Calculated properties

According to r²SCAN, CaSc2In9 in P4/mmm has a minimum Sc–In interatomic distance of 3.15 Å, a distance between nearest indium atoms of 3.17 Å and a minimum Ca–In interatomic distance of 3.22 Å.